Simulation summary

harmonic transition-state theory on rev-vdW-DF2 predicts that the dissociation step *Rh(CH2CHCH2)3 → *Rh(CH2CHCH2)2 + *CH2CHCH2 on I/Rh(111) with 3.8 I atoms per nm² already on the surface (A = 1.57 nm²) (remark: this method missed its lab check on clean surfaces' barriers; only an estimate, as no saddle converged) has a decadic logarithm of the forward rate coefficient in s⁻¹ at 200 °C of 11.1, a decadic logarithm of the forward rate coefficient in s⁻¹ at 300 °C of 11.4, a decadic logarithm of the forward rate coefficient in s⁻¹ at 400 °C of 11.6 and a log₁₀(k_−1/s⁻¹), reverse step, per site with θ = 1 for each reacting adsorbate, T = 300 °C of -5.2.
harmonic transition-state theory on optB88-vdW//rev-vdW-DF2 gives the reaction Ir(acac)3* → Ir(CH3C(O)CC(CH3)O)(acac)2* + H* on Ir(211) precovered with 2.2 Si per nm² (1.82 nm² cell, acac: acetylacetonate) (remark: the same calculation in rev-vdW-DF2 missed its lab check on clean surfaces' barriers; the barrier may be far too high, as the path may not begin at the reactant's lowest pose; may be too fast, as any rise to the separated fragments isn't counted) a decadic logarithm of the forward rate coefficient in s⁻¹ at 200 °C of 3.9, a decadic logarithm of the forward rate coefficient in s⁻¹ at 300 °C of 5.5, a decadic logarithm of the forward rate coefficient in s⁻¹ at 400 °C of 6.7 and a log10 of the probability of reaction per surface impingement from the gas at 300 °C of 0.0.
harmonic transition-state theory on r2SCAN+rVV10//rev-vdW-DF2 predicts that the reaction SiH2Cl2* → SiH2Cl* + Cl* on Si-terminated C54-TiSi2(111) precovered with 5.9 I per nm² (1.36 nm² cell) (remark: the same calculation in rev-vdW-DF2 missed its lab check on clean surfaces' barriers; the surface itself rearranges; the layer rearranges into a lower form than its reference; the layer has a lower arrangement that the search missed; counts from the reactant's rearranged layer; the saddle is mainly another motion than the bond's breaking) has a decadic logarithm of the forward rate coefficient in s⁻¹ at 200 °C of -3.1, a decadic logarithm of the forward rate coefficient in s⁻¹ at 300 °C of -0.6 and a decadic logarithm of the forward rate coefficient in s⁻¹ at 400 °C of 1.1.
harmonic transition-state theory on r2SCAN+rVV10//rev-vdW-DF2 gives the reaction SiFCH3* → CH3* + SiF* on Si-terminated HfSi(210) (axes b < c < a) (remark: the same calculation in rev-vdW-DF2 missed its lab check on barriers) a decadic logarithm of the forward rate coefficient in s⁻¹ at 200 °C of -1.8, a decadic logarithm of the forward rate coefficient in s⁻¹ at 300 °C of 0.8, a decadic logarithm of the forward rate coefficient in s⁻¹ at 400 °C of 2.6 and a log₁₀(k_−1/s⁻¹), reverse step, per site with θ = 1 for each reacting adsorbate, T = 300 °C of 10.2.
harmonic transition-state theory on rev-vdW-DF2 predicts that the reaction HfHCpCl* → HfCpCl* + H* on Hf/N-terminated HfN(100) (remark: this method missed its lab check on barriers) has a decadic logarithm of the forward rate coefficient in s⁻¹ at 200 °C of 2.9, a decadic logarithm of the forward rate coefficient in s⁻¹ at 300 °C of 4.7, a decadic logarithm of the forward rate coefficient in s⁻¹ at 400 °C of 6.0 and a log₁₀(k_−1/s⁻¹), reverse step, per site with θ = 1 for each reacting adsorbate, T = 300 °C of 9.7.
harmonic transition-state theory on r2SCAN+rVV10//rev-vdW-DF2 gives the reaction Ru(acac)2(CO)2* + H* → Ru(acac)(CO)2* + Hacac* on Ru(10-11) (Hacac: acetylacetone (enol), acac: acetylacetonate) (remark: the same calculation in rev-vdW-DF2 missed its lab check on barriers; the path may rise further; the barrier may be far too high, as the path may not begin at the reactant's lowest pose; only an estimate, as no saddle converged) a log10 of the forward reaction rate per site in s⁻¹ at unit coverages and 200 °C of -7.2, a log10 of the forward reaction rate per site in s⁻¹ at unit coverages and 300 °C of -3.5, a log10 of the forward reaction rate per site in s⁻¹ at unit coverages and 400 °C of -0.9 and a log₁₀(k_−1/s⁻¹), reverse step, per site with θ = 1 for each reacting adsorbate, T = 300 °C of -4.8.
harmonic transition-state theory on RPBE//rev-vdW-DF2 predicts that the reaction AlH(N(CH3)2)* → AlH* + N(CH3)2* on Al/Cu-terminated η2-CuAl(001) (axes b < c < a) has a decadic logarithm of the forward rate coefficient in s⁻¹ at 200 °C of 3.2, a decadic logarithm of the forward rate coefficient in s⁻¹ at 300 °C of 4.9, a decadic logarithm of the forward rate coefficient in s⁻¹ at 400 °C of 6.0 and a log₁₀(k_−1/s⁻¹), reverse step, per site with θ = 1 for each reacting adsorbate, T = 300 °C of 7.3.
harmonic transition-state theory on RPBE//rev-vdW-DF2 gives the splitting of Ru(CO)4* into Ru(CO)3* and CO* on the aluminum-terminated (100) face of RuAl already carrying 13.0 adsorbed hydrogen atoms per square nanometer (A = 1.07 nm²) (remark: the layer rearranges into a higher form than its reference, and a lower one may exist; it may split as it lands; the saddle has no imaginary mode on a rigid slab; may be too fast, as any rise to the separated fragments isn't counted) a decadic logarithm of the forward rate coefficient in s⁻¹ at 200 °C of 12.0, a decadic logarithm of the forward rate coefficient in s⁻¹ at 300 °C of 12.1 and a decadic logarithm of the forward rate coefficient in s⁻¹ at 400 °C of 12.2.
harmonic transition-state theory on r2SCAN+rVV10//rev-vdW-DF2 gives AlBr2* dissociation to AlBr* + Br* at the (110) surface of molybdenum (remark: the same calculation in rev-vdW-DF2 missed its lab check on barriers; no saddle, as the path falls straight to the products) a decadic logarithm of the forward rate coefficient in s⁻¹ at 200 °C of 12.8, a decadic logarithm of the forward rate coefficient in s⁻¹ at 300 °C of 12.7, a decadic logarithm of the forward rate coefficient in s⁻¹ at 400 °C of 12.6 and a log₁₀(k_−1/s⁻¹), reverse step, per site with θ = 1 for each reacting adsorbate, T = 300 °C of 5.5.
harmonic transition-state theory on optB88-vdW//rev-vdW-DF2 predicts that Al(CH3CH(CH2)CH3)3(ads) → Al(CH3CH(CH2)CH3)2(ads) + CH3CH(CH2)CH3(ads) on NiAl(110) (Al/Ni termination) precovered with 7.3 CO per nm² (A = 1.64 nm²) (remark: the same calculation in rev-vdW-DF2 missed its lab check on clean surfaces' barriers; it may split as it lands; the barrier may be far too high, as the top wasn't joined to the reactant; no saddle, as the path falls straight to the products; may be too fast, as any rise to the separated fragments isn't counted) has a decadic logarithm of the forward rate coefficient in s⁻¹ at 200 °C of 2.7, a decadic logarithm of the forward rate coefficient in s⁻¹ at 300 °C of 4.2 and a decadic logarithm of the forward rate coefficient in s⁻¹ at 400 °C of 5.2.
harmonic transition-state theory on r2SCAN+rVV10//rev-vdW-DF2 gives the surface step HI* + O* → OH* + I* on tetragonal MoSi2(110) (mixed Mo/Si termination) (remark: the same calculation in rev-vdW-DF2 missed its lab check on barriers) a log10 of the forward reaction rate per site in s⁻¹ at unit coverages and 200 °C of 12.7, a log10 of the forward reaction rate per site in s⁻¹ at unit coverages and 300 °C of 12.6, a log10 of the forward reaction rate per site in s⁻¹ at unit coverages and 400 °C of 12.6 and a log₁₀(k_−1/s⁻¹), reverse step, per site with θ = 1 for each reacting adsorbate, T = 300 °C of 6.8.
harmonic transition-state theory on r2SCAN+rVV10//rev-vdW-DF2 predicts that the fragmentation of adsorbed C2H5 into CH3 and CH2 adspecies on Al-terminated Ni2Al3(10-11) (remark: the same calculation in rev-vdW-DF2 missed its lab check on barriers) has a decadic logarithm of the forward rate coefficient in s⁻¹ at 200 °C of -7.7, a decadic logarithm of the forward rate coefficient in s⁻¹ at 300 °C of -4.0, a decadic logarithm of the forward rate coefficient in s⁻¹ at 400 °C of -1.4 and a log₁₀(k_−1/s⁻¹), reverse step, per site with θ = 1 for each reacting adsorbate, T = 300 °C of -8.9.
harmonic transition-state theory on rev-vdW-DF2 predicts that the reaction NiCp(NO)* → Ni(cyclo[CCHCHCHCH])(NO)* + H* on Ni/Si-terminated NiSi(111) precovered with 2.6 Si per nm² (A = 1.16 nm²) (remark: this method missed its lab check on clean surfaces' barriers; an adsorbed state may be short-lived; may be too fast, as any rise to the separated fragments isn't counted) has a decadic logarithm of the forward rate coefficient in s⁻¹ at 200 °C of 0.4, a decadic logarithm of the forward rate coefficient in s⁻¹ at 300 °C of 2.6 and a decadic logarithm of the forward rate coefficient in s⁻¹ at 400 °C of 4.1.
harmonic transition-state theory on r2SCAN+rVV10//rev-vdW-DF2 predicts that the dissociation of adsorbed Al(CH3)2Cl into adsorbed Al(CH3)2 and Cl on PF3-precovered Al/Co-terminated CoAl(110) (3.3 PF3/nm²) (A = 0.91 nm²) (remark: the same calculation in rev-vdW-DF2 missed its lab check on clean surfaces' barriers; an adsorbate has partly split; the energy of spin polarization is rev-vdW-DF2's; the saddle is mainly another motion than the bond's breaking; the slab's lower magnetic state isn't used; may be too fast, as any rise to the separated fragments isn't counted) has a decadic logarithm of the forward rate coefficient in s⁻¹ at 200 °C of 9.0, a decadic logarithm of the forward rate coefficient in s⁻¹ at 300 °C of 9.6 and a decadic logarithm of the forward rate coefficient in s⁻¹ at 400 °C of 10.0.
harmonic transition-state theory on RPBE//rev-vdW-DF2 predicts that Rh(CH2CHCH2)(CO)2* dissociation to Rh(CO)2* + CH2CHCH2* on Rh-precovered RhAl(110) (Al/Rh termination, 15.8 Rh adatoms nm⁻²) (A = 1.01 nm²) (remark: it may split as it lands; the saddle is mainly another motion than the bond's breaking; may be too fast, as any rise to the separated fragments isn't counted) has a decadic logarithm of the forward rate coefficient in s⁻¹ at 200 °C of -3.6, a decadic logarithm of the forward rate coefficient in s⁻¹ at 300 °C of -0.8 and a decadic logarithm of the forward rate coefficient in s⁻¹ at 400 °C of 1.2.
harmonic transition-state theory on RPBE//rev-vdW-DF2 gives SiH3Cl(ad) → SiH2Cl(ad) + H(ad) on RuSi(110) (CsCl prototype, Ru/Si-terminated) with CO precoverage 6.2 nm⁻² (A = 0.97 nm²) (remark: it may split as it lands; the reactant is unbound in this method, so this means little) a decadic logarithm of the forward rate coefficient in s⁻¹ at 200 °C of 6.3, a decadic logarithm of the forward rate coefficient in s⁻¹ at 300 °C of 7.5 and a decadic logarithm of the forward rate coefficient in s⁻¹ at 400 °C of 8.3.